## BaNi₃Cu₂ (P6/mmm)
DFT-r2SCAN results
energy width ΔE of the hyperbolic window: 0.00 eV
interband ε_2 averaged over 800–2500 nm: 35